Compound	Case	Functional	Remark	Result
atomistic model 2 of SiO2 on the (001) surface of silicon	O atom (bonded to 2 Si at 1.61 to 1.65 Å with an angle of 138°; 2.4 Å from the defect's centre; 0.3 Å into the amorphous SiO2 from the interface) at an O vacancy with added H (charge 0; spin moment 1 μB; 1.1 Å into the Si from the interface) in a stack	PBEsol ΔSCF on HSE06 geometries	atoms' shifts narrowly missed their lab check; one small model of the interface; the passivant doesn't stay bonded at the defect	initial-state contribution to the O 1s core-level shift relative to the same atom without the defect 0.12 eV; final-state term of ΔEB(O 1s) relative to the same atom in the defect-free model -0.20 eV
α-cristobalite SiO2(101) with 4.9 single silanols per nm²	O atom (in Cl3HOW; bonded to H and W) of the adsorbed product of the step O-WCl4* + H2O → O-WCl3(OH)* + HCl (earlier: WCl5 binds at O-H and loses Cl as HCl), coverage 0.61 per nm²	r2SCAN ΔSCF on r2SCAN+rVV10 geometries	not checked against measurements; the product may have lower forms	initial-state term of ΔEB(O 1s) relative to O attached to 2 H in H2O gas 1.38 eV